DFT results

rhombohedral HfZrCN (R-3m), neutral carbon on the nitrogen site (next to 6 Hf), vs. pure elements, 32 atoms/cell by DFT (PBEsol) → ΔE_f 1.92 eV
orthorhombic NbW₃Se₈ (Pmm2), neutral selenium vacancy (site 1 of 4), vs. pure elements, 24 atoms/cell by r2SCAN+D3(BJ) → ΔE_f 3.55 eV
triclinic NiAs₂ (P-1), neutral interstitial lithium, nickel-rich, 30 atoms/cell by PET-OMat-S (machine-learned potential) → ΔE_f -0.78 eV
monoclinic BiSbTe₃ (C2/m), neutral tellurium vacancy (next to 6 Sb), vs. pure elements, 30 atoms/cell by PBEsol+D3(BJ) (remark: doubtful: it includes the strain energy of another functional's geometry) → ΔE_f 2.28 eV
cubic IrSi₂ (Fm-3m), neutral iridium self-interstitial, silicon-rich, 48 atoms/cell by PET-OMat-S (machine-learned potential) → ΔE_f 1.71 eV
SnSi4C3Ge2 (P3m1), neutral C vacancy (site 2 of 3), 30-atom cell, from the pure elements by DFT (PBE) → ΔE_f -0.04 eV
Bi₃SbSe₃Te₃, neutral tellurium vacancy (next to 5 Bi and 1 Sb) in a sheet, vs. pure elements, 20 atoms/cell by DFT (PBEsol) → ΔE_f 1.74 eV
monoclinic SnSiO₄ (Pc), neutral tin vacancy, vs. pure elements, 24 atoms/cell by PBE+D3 → ΔE_f 8.63 eV
rhombohedral HfTa₃C₄ (R-3m), neutral interstitial nitrogen, in-plane strain: +3% biaxial, plane: (111), cell size: 32 atoms, μ_i = μ_i(pure element) by DFT (r2SCAN) (remark: doubtful: it includes the strain energy of another functional's geometry) → ΔE_f 2.20 eV
trigonal Hf₃SnSe₈ (P-3m1), neutral hafnium vacancy, vs. pure elements, 36 atoms/cell by rev-vdW-DF2 (remark: doubtful: it includes the strain energy of another functional's geometry) → ΔE_f 6.78 eV
rocksalt AgCl (Fm-3m), neutral interstitial lithium, silver-rich, 32 atoms/cell by DFT (PBE) (remark: doubtful: it includes the strain energy of another functional's geometry) → ΔE_f -0.69 eV
hexagonal Ti₄GaAlC₂ (P-6m2), neutral titanium on the aluminum site, vs. pure elements, 32 atoms/cell by SevenNet-l3i5 (machine-learned potential) → ΔE_f 0.89 eV
monoclinic MgCdZnO₃ (P2₁), neutral oxygen vacancy (next to 1 Cd, 1 Mg and 2 Zn), vs. pure elements, 24 atoms/cell by DFT-LDA (remark: doubtful: it includes the strain energy of another functional's geometry) → ΔE_f 4.21 eV
orthorhombic WTe₂, neutral tellurium vacancy (site 1 of 4), tellurium-rich, 24 atoms/cell by PBE+D3(BJ) → ΔE_f 2.53 eV
zinc-blende HfC (F-43m), neutral Cu interstitial, 32-atom cell, Hf-rich by DFT (PBEsol) → ΔE_f -0.95 eV
rhombohedral GaAl₃O₆ (R3), neutral aluminum vacancy (site 3 of 3), vs. pure elements, 70 atoms/cell by PET-OMat-S+D3(BJ) (machine-learned potential) → ΔE_f 12.05 eV
tetragonal ZrOS (P4/nmm), neutral zirconium vacancy, vs. pure elements, 24 atoms/cell by DFT (PBE) → ΔE_f 10.01 eV
orthorhombic Cd₈SSeTe₆ (Pmm2), neutral tellurium vacancy (site 1 of 3), vs. pure elements, 32 atoms/cell by DFT (PBE) (remark: doubtful) → ΔE_f 2.28 eV
trigonal InAl₂P₂As (P3m1), neutral arsenic vacancy, vs. pure elements, 24 atoms/cell by DFT (PBE) (remark: doubtful: it includes the strain energy of another functional's geometry) → ΔE_f 1.50 eV
cubic YHg (Pm-3m), neutral mercury vacancy, yttrium-rich, 32 atoms/cell by PET-MAD-S 1.6 (machine-learned potential) → ΔE_f 0.55 eV
CuPt-ordered In₂PAs, neutral arsenic vacancy, vs. pure elements, 28 atoms/cell by PET-OMat-S+D3(BJ) (machine-learned potential) → ΔE_f 1.98 eV
cubic GeTiO₄ (F-43m), neutral titanium on the germanium site, vs. pure elements, 24 atoms/cell by DFT (PBE) (remark: doubtful: it includes the strain energy of another functional's geometry) → ΔE_f -4.46 eV
rhombohedral AlIn₃O₆ (R3), neutral indium vacancy (site 3 of 3), vs. pure elements, 40 atoms/cell by DFT (PBE) → ΔE_f 7.34 eV
hexagonal PbS (P6₃mc), neutral interstitial fluorine, lead-rich, 36 atoms/cell by SevenNet-0 (machine-learned potential) (remark: doubtful: it includes the strain energy of another functional's geometry) → ΔE_f -2.16 eV